DFT results

Formula, Case, Functional, Ru-F distance (breaking bond) [Å], Ru-F Mayer bond order (breaking bond), H-N distance (breaking bond) [Å], H-N Mayer bond order (breaking bond), Ru-N distance (forming bond) [Å], Ru-N Mayer bond order (forming bond)
first-order saddle point for RuOF4 + HN(CH3)2 -> RuO(N(CH3)2)F3 + HF in the gas phase (protolysis step), singlet pathway, ωB97X-D3(BJ), 2.27, 0.38, 1.32, 0.37, 2.01, 0.82